Relaxed structures from a DFT study of Y on Mo's site beside a vacancy of Te in free-standing monolayer 2H-MoTe2

They can include metastable forms and reference structures, such as a clean host or a free molecule. Learned potentials proposed many of the starting structures, and made any amorphous part.

A slab (Mo35Te71Y, charge -2, net moment 1 μB), relaxed in r2SCAN+rVV10:
107
Lattice="21.2375 0 0 -10.6187 18.3922 0 0 0 20" pbc="T T F"
Te -0.001 2.24 7.978
Te -1.804 5.222 8.141
Te 1.803 5.214 8.143
Te 3.536 2.028 8.264
Te 7.078 2.043 8.342
Te 14.164 2.043 8.344
Te 17.708 2.025 8.271
Te 5.309 5.107 8.327
Te 15.932 5.109 8.327
Te -3.555 8.218 8.294
Te 0.001 8.245 8.272
Te 3.556 8.214 8.293
Te 7.087 8.177 8.347
Te 5.306 11.242 8.349
Te -1.771 11.275 8.311
Te 1.771 11.274 8.31
Te -7.035 14.268 8.334
Te -3.526 14.31 8.345
Te -0.001 14.32 8.34
Te 3.525 14.309 8.345
Te 7.036 14.27 8.328
Te -8.781 17.304 8.318
Te 5.26 17.349 8.324
Te 8.761 17.303 8.305
Te -5.269 17.354 8.339
Te -1.756 17.374 8.338
Te 1.754 17.374 8.337
Te 10.62 2.049 8.368
Te 8.851 5.107 8.359
Te 12.391 5.106 8.36
Te 10.621 8.175 8.375
Te 14.154 8.177 8.35
Te -5.304 11.244 8.352
Te 8.854 11.247 8.37
Te 12.388 11.246 8.37
Te 10.619 14.344 8.423
Mo -1.691 3.222 9.885
Mo 1.708 3.212 9.89
Mo 0.001 6.139 9.984
Mo 5.268 3.055 10.098
Mo 8.834 3.066 10.15
Mo 15.975 3.058 10.098
Mo 7.071 6.135 10.134
Mo 14.171 6.134 10.136
Mo -3.501 6.17 10.066
Mo 3.501 6.165 10.065
Mo -5.298 9.193 10.131
Mo -1.779 9.226 10.086
Mo 1.781 9.225 10.085
Mo 5.301 9.19 10.128
Mo -3.519 12.266 10.135
Mo 0.001 12.266 10.12
Mo 3.521 12.263 10.132
Mo -5.291 15.304 10.147
Mo -1.762 15.336 10.14
Mo 1.76 15.335 10.138
Mo 5.291 15.31 10.143
Mo -7.028 18.384 10.107
Mo -3.508 18.387 10.135
Mo -0.001 18.384 10.147
Mo 3.511 18.381 10.133
Mo 7 18.366 10.105
Y -0.022 0.302 10.208
Mo 12.406 3.065 10.15
Mo 10.62 6.123 10.157
Mo 8.839 9.199 10.157
Mo 12.401 9.199 10.159
Mo -7.06 12.252 10.157
Mo 7.061 12.254 10.154
Mo 10.622 12.253 10.169
Mo -8.725 15.284 10.165
Mo 8.724 15.268 10.166
Te 3.331 2.083 11.804
Te 17.919 2.075 11.791
Te -1.69 5.086 11.817
Te 1.691 5.082 11.817
Te 0.002 8.148 11.828
Te 10.62 2.046 11.933
Te 14.22 2.049 11.916
Te 7.023 2.05 11.919
Te 5.247 5.103 11.879
Te 8.829 5.107 11.94
Te 12.411 5.106 11.94
Te 15.995 5.103 11.882
Te -3.506 8.164 11.897
Te 3.508 8.161 11.894
Te 7.058 8.166 11.936
Te 10.619 8.172 11.943
Te 14.182 8.166 11.937
Te -5.28 11.224 11.932
Te -1.755 11.23 11.915
Te 1.757 11.229 11.914
Te 5.283 11.223 11.928
Te -3.518 14.302 11.937
Te 0 14.3 11.925
Te 3.519 14.301 11.932
Te 10.619 14.35 11.912
Te -5.286 17.384 11.921
Te -1.765 17.373 11.944
Te 1.764 17.373 11.942
Te 5.278 17.377 11.931
Te 8.84 11.242 11.953
Te 12.399 11.241 11.957
Te -7.016 14.266 11.98
Te 7.013 14.264 11.98
Te -8.725 17.319 12.014
Te 8.704 17.31 12.022

A slab (Mo35Te71Y, charge -2, net moment 3 μB), relaxed in r2SCAN+rVV10:
107
Lattice="21.2375 0 0 -10.6187 18.3922 0 0 0 20" pbc="T T F"
Te -1.803 5.29 8
Te 1.81 5.26 8.036
Te 3.599 1.98 8.14
Te 17.653 1.965 8.134
Te 0.004 2.262 8.06
Te 7.095 2.034 8.24
Te 14.147 2.033 8.233
Te 5.306 5.104 8.237
Te 15.931 5.104 8.221
Te -3.562 8.238 8.197
Te 3.563 8.239 8.191
Te 0.006 8.254 8.19
Te -1.771 11.278 8.223
Te 1.773 11.279 8.225
Te 0.001 14.315 8.248
Te -8.794 17.311 8.215
Te -5.264 17.338 8.242
Te 5.252 17.326 8.23
Te 8.795 17.312 8.247
Te -1.754 17.363 8.244
Te 1.755 17.362 8.246
Te 10.619 2.042 8.263
Te 8.852 5.104 8.255
Te 12.386 5.104 8.255
Te 7.086 8.18 8.256
Te 10.618 8.173 8.274
Te 14.15 8.181 8.251
Te 5.31 11.25 8.254
Te 8.853 11.243 8.285
Te 12.383 11.245 8.287
Te -5.31 11.254 8.254
Te -7.076 14.292 8.284
Te -3.53 14.304 8.254
Te 3.531 14.3 8.253
Te 7.071 14.282 8.282
Te 10.622 14.313 8.311
Mo -1.869 3.29 9.742
Mo 1.875 3.237 9.775
Mo -0.006 6.145 9.898
Mo 5.28 3.026 9.998
Mo 15.966 3.033 9.985
Mo 8.844 3.065 10.049
Mo 12.402 3.06 10.045
Mo 7.077 6.129 10.034
Mo 14.171 6.128 10.028
Mo -3.498 6.176 9.955
Mo 3.5 6.2 9.963
Mo -5.305 9.202 10.035
Mo -1.781 9.23 9.995
Mo 1.791 9.231 9.998
Mo 5.299 9.201 10.037
Mo -3.524 12.262 10.045
Mo 0 12.267 10.033
Mo 3.528 12.263 10.047
Mo -1.76 15.327 10.048
Mo 1.766 15.324 10.048
Mo 7.005 18.321 10.015
Mo -7.014 18.353 10.021
Mo -3.505 18.382 10.038
Mo 0.001 18.383 10.049
Mo 3.518 18.383 10.035
Mo 10.619 6.121 10.055
Mo 8.845 9.19 10.065
Mo 12.394 9.187 10.063
Mo -7.056 12.243 10.069
Mo 7.055 12.238 10.069
Mo 10.617 12.256 10.088
Mo -5.28 15.313 10.06
Mo 5.278 15.314 10.06
Mo 8.818 15.271 10.096
Mo 12.414 15.276 10.098
Y 0.046 0.208 10.187
Te 3.378 2.047 11.73
Te 17.888 2.042 11.694
Te -1.721 5.098 11.72
Te 1.728 5.095 11.711
Te 0.004 8.155 11.737
Te 7.038 2.046 11.82
Te 10.623 2.044 11.835
Te 14.213 2.049 11.814
Te 5.244 5.098 11.762
Te 8.832 5.104 11.841
Te 12.411 5.103 11.835
Te 15.997 5.093 11.761
Te -3.516 8.166 11.797
Te 3.518 8.174 11.811
Te 7.059 8.159 11.837
Te 14.18 8.158 11.836
Te -5.284 11.225 11.847
Te -1.758 11.23 11.827
Te 1.759 11.232 11.827
Te -3.518 14.296 11.85
Te 0.001 14.299 11.838
Te -5.271 17.374 11.838
Te -1.761 17.369 11.846
Te 1.766 17.37 11.842
Te 5.264 17.366 11.844
Te 10.619 8.162 11.851
Te 5.284 11.223 11.85
Te 8.838 11.228 11.866
Te 12.4 11.228 11.863
Te -7.041 14.276 11.867
Te 3.52 14.295 11.851
Te 7.04 14.271 11.869
Te 10.62 14.307 11.882
Te -8.689 17.305 12
Te 8.702 17.304 11.966

A slab (Mo35Te71Y, charge -2, net moment 5 μB), relaxed in r2SCAN+rVV10:
107
Lattice="21.2375 0 0 -10.6187 18.3922 0 0 0 20" pbc="T T F"
Te -1.803 5.338 7.995
Te 0.01 2.278 8.079
Te 1.81 5.248 8.091
Te 17.704 1.948 8.216
Te 3.62 1.999 8.151
Te 3.562 8.234 8.221
Te -3.564 8.25 8.237
Te 0.009 8.265 8.225
Te 5.212 17.297 8.236
Te 7.11 2.04 8.28
Te 10.634 2.047 8.306
Te 14.178 2.03 8.285
Te 5.317 5.11 8.279
Te 8.867 5.109 8.291
Te 12.403 5.101 8.302
Te 15.945 5.101 8.264
Te 7.095 8.18 8.289
Te 10.628 8.179 8.322
Te 14.155 8.18 8.292
Te 5.303 11.238 8.299
Te -5.312 11.26 8.307
Te -1.777 11.286 8.256
Te 1.762 11.277 8.256
Te 8.858 11.252 8.321
Te 12.388 11.254 8.325
Te -7.036 14.275 8.275
Te -3.53 14.315 8.297
Te -0.011 14.317 8.286
Te 3.505 14.289 8.289
Te 7.014 14.254 8.275
Te -8.829 17.32 8.309
Te 8.751 17.285 8.303
Te -5.283 17.352 8.306
Te -1.758 17.37 8.276
Te 1.745 17.367 8.288
Te 10.615 14.358 8.412
Mo 1.905 3.198 9.814
Mo -1.825 3.393 9.78
Mo -0.021 6.158 9.929
Mo 5.289 3.027 10.035
Mo 15.995 3.039 10.032
Mo -3.488 6.186 9.992
Mo 3.505 6.206 10
Mo -1.78 9.243 10.032
Mo 1.797 9.235 10.033
Mo 3.576 0.029 10.06
Mo 8.856 3.074 10.089
Mo 12.421 3.055 10.09
Mo 7.095 6.135 10.071
Mo 10.631 6.12 10.097
Mo 14.186 6.13 10.074
Mo -5.308 9.203 10.078
Mo 5.301 9.183 10.072
Mo 8.841 9.2 10.103
Mo 12.409 9.198 10.107
Mo 7.056 12.245 10.105
Mo 10.622 12.242 10.13
Mo -7.066 12.269 10.115
Mo -3.518 12.272 10.087
Mo -0.008 12.266 10.07
Mo 3.51 12.255 10.082
Mo 8.67 15.241 10.138
Mo -8.682 15.279 10.136
Mo -5.297 15.295 10.104
Mo -1.764 15.341 10.088
Mo 1.75 15.323 10.086
Mo 5.256 15.289 10.097
Mo 6.91 18.251 10.062
Mo -3.495 18.39 10.078
Mo -0.009 18.385 10.089
Mo 3.518 18.366 10.077
Y -0.055 0.287 10.236
Te 17.974 2.01 11.695
Te 1.723 5.088 11.727
Te 3.406 2.077 11.798
Te -1.717 5.138 11.789
Te 5.255 5.105 11.795
Te 16.018 5.092 11.808
Te -3.513 8.176 11.835
Te 0.007 8.163 11.771
Te 10.633 2.047 11.876
Te 14.242 2.042 11.853
Te 7.051 2.054 11.859
Te 8.844 5.109 11.884
Te 12.426 5.101 11.877
Te 3.516 8.171 11.851
Te 7.064 8.16 11.878
Te 10.625 8.169 11.886
Te 14.185 8.158 11.884
Te -5.283 11.231 11.882
Te -1.759 11.235 11.871
Te 1.749 11.229 11.867
Te 5.276 11.21 11.875
Te 8.838 11.236 11.907
Te 12.402 11.237 11.912
Te -3.515 14.307 11.89
Te -0.009 14.299 11.876
Te 3.493 14.28 11.888
Te 10.617 14.354 11.86
Te 5.218 17.33 11.921
Te -5.29 17.392 11.856
Te -1.765 17.376 11.894
Te 1.753 17.37 11.881
Te 6.973 14.231 11.951
Te -7.001 14.265 11.965
Te -8.723 17.334 11.994
Te 8.647 17.257 12.005

A slab (Mo35Te71Y, charge -2, net moment 1 μB), relaxed in HSE06:
107
Lattice="21.0747 0 0 -10.5374 18.2512 0 0 0 20" pbc="T T F"
Te 0 2.235 7.996
Te -1.791 5.206 8.121
Te 1.789 5.198 8.125
Te 3.521 1.999 8.253
Te 7.025 2.021 8.33
Te 14.051 2.021 8.332
Te 17.558 1.994 8.263
Te 5.267 5.068 8.316
Te 8.782 5.064 8.343
Te 12.294 5.064 8.344
Te 15.809 5.069 8.316
Te 7.032 8.113 8.333
Te 14.043 8.113 8.335
Te -3.53 8.161 8.282
Te 0 8.188 8.268
Te 3.53 8.159 8.281
Te -5.263 11.155 8.342
Te -1.757 11.188 8.301
Te 1.756 11.188 8.3
Te 5.264 11.155 8.341
Te -6.975 14.152 8.318
Te -3.496 14.194 8.336
Te -0.002 14.206 8.33
Te 3.494 14.193 8.336
Te 6.974 14.154 8.312
Te -8.706 17.159 8.309
Te -5.219 17.207 8.322
Te -1.741 17.236 8.325
Te 1.737 17.236 8.326
Te 5.207 17.202 8.31
Te 8.685 17.159 8.306
Te 10.537 2.029 8.353
Te 10.538 8.11 8.361
Te 8.783 11.158 8.359
Te 12.293 11.157 8.358
Te 10.535 14.231 8.424
Mo -1.71 3.228 9.865
Mo 1.723 3.216 9.869
Mo -3.477 6.131 10.047
Mo 0 6.101 9.972
Mo 3.475 6.13 10.046
Mo 5.234 3.031 10.079
Mo 8.767 3.04 10.128
Mo 12.307 3.038 10.128
Mo 15.842 3.033 10.079
Mo 7.018 6.088 10.113
Mo 10.538 6.073 10.134
Mo 14.059 6.086 10.114
Mo -5.262 9.12 10.112
Mo 5.262 9.119 10.111
Mo 8.769 9.125 10.137
Mo 12.305 9.126 10.138
Mo -1.769 9.16 10.071
Mo 1.77 9.16 10.07
Mo -7.006 12.155 10.139
Mo -3.491 12.168 10.118
Mo -0.001 12.17 10.104
Mo 3.491 12.166 10.117
Mo 7.004 12.159 10.137
Mo -5.248 15.177 10.131
Mo -1.748 15.215 10.122
Mo 1.744 15.215 10.122
Mo 5.245 15.182 10.129
Mo -6.947 18.224 10.095
Mo -3.478 18.238 10.116
Mo -0.002 18.241 10.127
Mo 3.479 18.234 10.116
Mo 6.919 18.202 10.095
Y -0.013 0.277 10.202
Mo 10.539 12.149 10.152
Mo -8.64 15.149 10.152
Mo 8.636 15.136 10.153
Te 3.32 2.06 11.781
Te 17.763 2.053 11.768
Te -1.686 5.064 11.801
Te 1.686 5.061 11.798
Te 5.208 5.065 11.849
Te 0.001 8.094 11.806
Te 6.972 2.031 11.89
Te 10.537 2.029 11.906
Te 14.105 2.03 11.889
Te 8.762 5.065 11.91
Te 12.314 5.064 11.91
Te 15.869 5.064 11.852
Te -3.484 8.105 11.873
Te 3.484 8.104 11.873
Te 7.005 8.099 11.91
Te 10.537 8.105 11.914
Te 14.069 8.099 11.91
Te -5.24 11.134 11.906
Te -1.743 11.144 11.894
Te 1.742 11.144 11.894
Te 5.241 11.133 11.904
Te 8.77 11.149 11.928
Te 12.305 11.148 11.931
Te -3.488 14.187 11.913
Te -0.001 14.188 11.902
Te 3.486 14.185 11.911
Te 10.536 14.233 11.883
Te -5.23 17.236 11.906
Te -1.749 17.237 11.919
Te 1.745 17.237 11.918
Te 5.219 17.23 11.918
Te -6.953 14.147 11.964
Te 6.949 14.145 11.967
Te -8.641 17.17 12.002
Te 8.621 17.162 12.004

A slab (Mo35Te71Y, charge -2, net moment 3 μB), relaxed in HSE06:
107
Lattice="21.0747 0 0 -10.5374 18.2512 0 0 0 20" pbc="T T F"
Te 1.796 5.234 8.039
Te -1.791 5.254 8.008
Te 17.503 1.948 8.142
Te 0.003 2.255 8.07
Te 3.58 1.958 8.15
Te 7.046 2.016 8.245
Te 14.029 2.017 8.239
Te 5.263 5.068 8.249
Te 15.805 5.071 8.23
Te -3.535 8.177 8.203
Te 0.005 8.19 8.204
Te 3.535 8.182 8.196
Te -1.756 11.189 8.23
Te 1.758 11.192 8.232
Te -8.701 17.163 8.206
Te -5.208 17.197 8.248
Te 5.199 17.19 8.24
Te 8.701 17.173 8.248
Te 10.536 2.026 8.271
Te 8.783 5.067 8.26
Te 12.287 5.068 8.26
Te 7.031 8.119 8.262
Te 10.534 8.115 8.282
Te 14.039 8.122 8.257
Te -5.266 11.164 8.263
Te 5.265 11.162 8.264
Te 8.782 11.16 8.292
Te 12.289 11.161 8.293
Te -7.003 14.172 8.282
Te -3.495 14.189 8.261
Te 0.001 14.202 8.258
Te 3.498 14.188 8.261
Te 7 14.165 8.278
Te 10.54 14.21 8.331
Te -1.736 17.227 8.25
Te 1.737 17.227 8.252
Mo -1.874 3.272 9.749
Mo 1.874 3.233 9.777
Mo -0.008 6.096 9.903
Mo 5.25 3.002 9.997
Mo 8.775 3.044 10.048
Mo 12.304 3.04 10.045
Mo 15.83 3.013 9.984
Mo -3.474 6.135 9.957
Mo 7.025 6.086 10.033
Mo 14.055 6.085 10.027
Mo 3.469 6.165 9.964
Mo -5.265 9.128 10.035
Mo 5.258 9.13 10.038
Mo -1.771 9.16 9.998
Mo 1.781 9.163 10
Mo -3.492 12.165 10.046
Mo 0 12.169 10.035
Mo 3.496 12.169 10.048
Mo -1.744 15.208 10.05
Mo 1.75 15.207 10.05
Mo -6.938 18.202 10.023
Mo -3.467 18.239 10.039
Mo 0.002 18.24 10.049
Mo 3.479 18.242 10.036
Mo 6.934 18.185 10.017
Mo 10.536 6.075 10.054
Mo 8.773 9.124 10.065
Mo 12.299 9.12 10.063
Mo -6.998 12.147 10.069
Mo 6.996 12.147 10.07
Mo 10.535 12.157 10.087
Mo 8.715 15.149 10.092
Mo -8.718 15.152 10.095
Mo -5.229 15.186 10.06
Mo 5.231 15.192 10.06
Y 0.061 0.178 10.163
Te 3.371 2.03 11.723
Te 17.721 2.03 11.694
Te -1.714 5.063 11.722
Te 1.72 5.067 11.714
Te 0.003 8.093 11.731
Te 6.99 2.03 11.815
Te 10.539 2.03 11.827
Te 14.093 2.035 11.808
Te 5.204 5.061 11.75
Te 8.763 5.067 11.834
Te 12.312 5.067 11.828
Te 15.868 5.059 11.752
Te -3.491 8.105 11.794
Te 3.491 8.117 11.809
Te 7.004 8.098 11.831
Te 10.536 8.103 11.842
Te 14.068 8.097 11.829
Te -5.241 11.135 11.84
Te -1.743 11.142 11.823
Te 1.744 11.146 11.824
Te 5.241 11.136 11.843
Te -3.484 14.182 11.845
Te 0.001 14.187 11.832
Te 3.488 14.183 11.846
Te -5.215 17.232 11.834
Te -1.743 17.234 11.842
Te 1.747 17.235 11.839
Te 5.211 17.23 11.838
Te 8.768 11.145 11.859
Te 12.305 11.145 11.856
Te -6.971 14.158 11.869
Te 6.972 14.156 11.871
Te 10.538 14.206 11.858
Te 8.622 17.172 11.946
Te -8.605 17.165 11.992

A slab (Mo35Te71Y, charge -2, net moment 1 μB), relaxed in HSE06:
107
Lattice="21.0747 0 0 -10.5374 18.2512 0 0 0 20" pbc="T T F"
Te 0 2.239 7.987
Te -1.786 5.242 8.038
Te 1.795 5.211 8.083
Te 3.511 1.989 8.232
Te 17.581 1.964 8.238
Te -3.533 8.164 8.248
Te 0.007 8.2 8.222
Te 3.535 8.165 8.239
Te 7.021 2.022 8.298
Te 10.537 2.031 8.313
Te 14.06 2.022 8.294
Te 5.265 5.065 8.279
Te 8.782 5.064 8.31
Te 12.297 5.062 8.312
Te 15.814 5.064 8.264
Te 7.033 8.111 8.3
Te 10.539 8.107 8.321
Te 14.044 8.111 8.301
Te -5.265 11.161 8.299
Te -1.758 11.194 8.263
Te 1.758 11.194 8.263
Te 5.264 11.154 8.293
Te 8.785 11.153 8.328
Te 12.295 11.153 8.33
Te -7.001 14.172 8.318
Te -3.5 14.197 8.302
Te -0.002 14.209 8.289
Te 3.496 14.19 8.298
Te 6.993 14.159 8.307
Te -8.719 17.168 8.262
Te -5.225 17.209 8.285
Te -1.744 17.237 8.296
Te 1.74 17.237 8.298
Te 5.199 17.191 8.255
Te 8.696 17.162 8.287
Te 10.542 14.203 8.362
Mo 1.715 3.237 9.833
Mo -1.699 3.3 9.799
Mo -0.005 6.111 9.926
Mo 5.228 3.03 10.046
Mo 15.859 3.038 10.034
Mo -3.471 6.111 10
Mo 3.477 6.138 10.007
Mo -1.761 9.16 10.028
Mo 1.774 9.162 10.029
Mo 10.537 -0.001 10.092
Mo 8.771 3.038 10.094
Mo 12.311 3.032 10.091
Mo 7.013 6.083 10.077
Mo 10.54 6.075 10.099
Mo 14.076 6.077 10.075
Mo -5.263 9.127 10.074
Mo 5.26 9.126 10.072
Mo 8.776 9.116 10.102
Mo 12.301 9.112 10.103
Mo -6.995 12.144 10.107
Mo 6.991 12.14 10.1
Mo -3.495 12.165 10.082
Mo 0 12.175 10.065
Mo 3.5 12.163 10.078
Mo 10.54 12.152 10.121
Mo -8.717 15.147 10.131
Mo 8.709 15.129 10.123
Mo -5.235 15.195 10.1
Mo -1.743 15.21 10.087
Mo 1.746 15.207 10.085
Mo 5.231 15.201 10.093
Mo 6.917 18.146 10.056
Mo -6.951 18.202 10.068
Mo -3.486 18.24 10.083
Mo 3.503 18.236 10.078
Y 0.026 0.245 10.198
Te 17.811 2.029 11.687
Te 3.305 2.056 11.737
Te 14.12 2.034 11.847
Te -1.675 5.077 11.773
Te 1.686 5.078 11.759
Te 5.202 5.065 11.815
Te 15.883 5.058 11.817
Te -3.481 8.1 11.822
Te 0.005 8.1 11.765
Te 3.486 8.11 11.835
Te 6.969 2.033 11.856
Te 10.54 2.031 11.874
Te 8.761 5.065 11.874
Te 12.32 5.063 11.869
Te 7.004 8.099 11.87
Te 10.538 8.101 11.885
Te 14.074 8.095 11.871
Te -5.238 11.134 11.879
Te -1.742 11.144 11.853
Te 1.744 11.146 11.852
Te 5.24 11.131 11.876
Te 8.768 11.143 11.89
Te 12.308 11.141 11.893
Te 6.966 14.147 11.904
Te -6.972 14.158 11.908
Te -3.487 14.185 11.879
Te 0.001 14.188 11.869
Te 3.488 14.181 11.874
Te 10.537 14.198 11.892
Te -5.23 17.237 11.884
Te -1.749 17.237 11.88
Te 1.751 17.238 11.873
Te 5.212 17.221 11.898
Te 8.625 17.145 11.973
Te -8.635 17.172 12.013

A slab (Mo35Te71Y, charge +1), relaxed in HSE06:
107
Lattice="21.0747 0 0 -10.5374 18.2512 0 0 0 20" pbc="T T F"
Te -1.786 5.274 7.938
Te 1.787 5.276 7.937
Te 0 2.2 8.066
Te 0 8.247 8.139
Te 5.253 5.045 8.227
Te 15.823 5.045 8.228
Te -3.551 8.158 8.216
Te 3.552 8.159 8.216
Te -1.769 11.219 8.217
Te 1.77 11.219 8.217
Te 0.001 14.233 8.245
Te -5.235 17.204 8.238
Te 5.236 17.205 8.239
Te 3.424 1.978 8.254
Te 6.98 2.036 8.297
Te 10.538 2.043 8.282
Te 14.097 2.036 8.299
Te 17.651 1.978 8.253
Te 8.775 5.056 8.301
Te 12.302 5.056 8.301
Te 7.043 8.094 8.276
Te 10.538 8.086 8.289
Te 14.033 8.094 8.275
Te 8.792 11.132 8.327
Te 12.283 11.132 8.327
Te -5.283 11.16 8.254
Te 5.284 11.16 8.255
Te -3.521 14.207 8.282
Te 3.523 14.207 8.283
Te -1.757 17.26 8.289
Te 1.759 17.26 8.29
Te -7.047 14.184 8.351
Te 7.047 14.184 8.353
Te 10.537 14.173 8.351
Te -8.781 17.205 8.419
Te 8.781 17.205 8.419
Mo -1.62 3.437 9.755
Mo 1.621 3.439 9.753
Mo 0 6.125 9.84
Mo 5.149 3.063 10.025
Mo 15.927 3.063 10.026
Mo -3.436 6.061 9.958
Mo 3.437 6.061 9.957
Mo 5.28 9.129 10.043
Mo 15.796 9.129 10.042
Mo -1.759 9.166 9.968
Mo 1.76 9.166 9.968
Mo -3.519 12.161 10.046
Mo 0.001 12.196 10.02
Mo 3.519 12.16 10.047
Mo 10.538 0.033 10.074
Mo 8.765 3.027 10.08
Mo 12.311 3.027 10.081
Mo 6.968 6.059 10.059
Mo 10.538 6.076 10.087
Mo 14.109 6.06 10.06
Mo 8.787 9.078 10.09
Mo 12.289 9.078 10.09
Mo -6.994 12.118 10.092
Mo 6.995 12.118 10.093
Mo 10.538 12.146 10.131
Mo -5.246 15.232 10.094
Mo -1.745 15.21 10.058
Mo 1.746 15.21 10.059
Mo 5.247 15.233 10.095
Mo -6.924 18.144 10.081
Mo 6.926 18.144 10.082
Mo -3.551 18.245 10.068
Mo 3.553 18.245 10.069
Mo 8.809 15.121 10.181
Mo 12.266 15.121 10.18
Y -0.001 0.34 10.497
Te 3.092 2.052 11.652
Te 17.985 2.051 11.655
Te 0 8.123 11.708
Te 6.921 2.047 11.825
Te 14.154 2.048 11.826
Te -1.634 5.13 11.762
Te 1.634 5.131 11.761
Te 5.153 5.061 11.812
Te 15.923 5.061 11.812
Te -3.475 8.096 11.763
Te 3.476 8.096 11.763
Te -1.742 11.149 11.803
Te 1.742 11.149 11.804
Te 0 14.192 11.845
Te -1.758 17.249 11.844
Te 1.758 17.249 11.845
Te 10.537 2.038 11.877
Te 8.748 5.06 11.855
Te 12.328 5.06 11.855
Te 6.995 8.082 11.855
Te 10.538 8.079 11.892
Te 14.082 8.083 11.855
Te -5.233 11.122 11.866
Te 5.234 11.121 11.867
Te 8.761 11.104 11.885
Te 12.315 11.105 11.884
Te -6.972 14.127 11.891
Te 6.972 14.126 11.893
Te -3.488 14.179 11.851
Te 3.488 14.179 11.852
Te -5.205 17.227 11.925
Te 5.207 17.228 11.926
Te 10.538 14.124 11.979
Te -8.578 17.099 12.062
Te 8.578 17.097 12.063

A slab (Mo35Te71Y, net moment 1 μB), relaxed in HSE06:
107
Lattice="21.0747 0 0 -10.5374 18.2512 0 0 0 20" pbc="T T F"
Te 0 2.249 8.008
Te -1.793 5.226 8.038
Te 1.793 5.233 8.033
Te 3.526 1.976 8.206
Te 17.546 1.979 8.209
Te -3.54 8.161 8.234
Te -0.002 8.193 8.215
Te 3.537 8.164 8.233
Te 7.024 2.026 8.283
Te 10.537 2.035 8.293
Te 14.048 2.026 8.285
Te 5.27 5.072 8.25
Te 8.782 5.066 8.292
Te 12.29 5.066 8.293
Te 15.802 5.071 8.254
Te 7.036 8.112 8.281
Te 10.536 8.109 8.305
Te 14.036 8.112 8.282
Te -5.273 11.158 8.288
Te -1.762 11.193 8.251
Te 1.759 11.194 8.251
Te 5.271 11.159 8.288
Te 8.784 11.153 8.316
Te 12.288 11.152 8.316
Te -7.001 14.167 8.292
Te -3.507 14.198 8.295
Te -0.001 14.211 8.279
Te 3.504 14.199 8.297
Te 6.998 14.168 8.292
Te -8.713 17.188 8.325
Te -5.212 17.201 8.261
Te -1.742 17.241 8.281
Te 1.738 17.241 8.282
Te 5.209 17.204 8.266
Te 8.712 17.192 8.327
Te 10.535 14.212 8.371
Mo -1.758 3.277 9.802
Mo 1.755 3.283 9.794
Mo -0.001 6.087 9.916
Mo 5.219 3.045 10.025
Mo 15.853 3.043 10.029
Mo -3.476 6.11 9.992
Mo 3.475 6.111 9.99
Mo -1.773 9.158 10.018
Mo 1.77 9.158 10.017
Mo 10.535 0.008 10.079
Mo 8.772 3.04 10.078
Mo 12.301 3.04 10.079
Mo 7.008 6.083 10.062
Mo 10.535 6.078 10.085
Mo 14.063 6.083 10.063
Mo 5.272 9.122 10.061
Mo 8.773 9.117 10.091
Mo 12.299 9.116 10.091
Mo 15.8 9.121 10.062
Mo -7.011 12.155 10.096
Mo -3.503 12.165 10.07
Mo -0.002 12.174 10.055
Mo 3.501 12.165 10.071
Mo 7.008 12.157 10.096
Mo 10.536 12.15 10.117
Mo -8.691 15.132 10.135
Mo 8.686 15.132 10.136
Mo -5.26 15.203 10.091
Mo -1.748 15.217 10.075
Mo 1.744 15.218 10.076
Mo 5.258 15.203 10.093
Mo -6.915 18.2 10.063
Mo -3.499 18.238 10.069
Mo 3.492 18.239 10.072
Mo 6.913 18.205 10.067
Y -0.001 0.321 10.275
Te 3.304 2.056 11.717
Te 17.766 2.058 11.727
Te 6.968 2.041 11.837
Te 14.102 2.041 11.84
Te -1.687 5.075 11.762
Te 1.685 5.074 11.761
Te 5.203 5.069 11.808
Te 15.868 5.07 11.809
Te -3.491 8.101 11.816
Te -0.002 8.094 11.751
Te 3.488 8.101 11.815
Te -1.746 11.144 11.845
Te 1.743 11.144 11.844
Te 10.535 2.037 11.867
Te 8.76 5.067 11.861
Te 12.31 5.068 11.862
Te 7.006 8.094 11.864
Te 10.536 8.1 11.876
Te 14.066 8.095 11.865
Te -5.245 11.13 11.865
Te 5.243 11.13 11.866
Te 8.766 11.135 11.889
Te 12.306 11.134 11.889
Te -6.96 14.14 11.922
Te 6.957 14.142 11.925
Te -3.491 14.186 11.864
Te -0.002 14.19 11.859
Te 3.488 14.186 11.865
Te 10.536 14.194 11.891
Te -5.208 17.232 11.891
Te -1.748 17.244 11.868
Te 1.742 17.243 11.87
Te 5.204 17.233 11.891
Te -8.6 17.152 11.987
Te 8.599 17.157 11.992
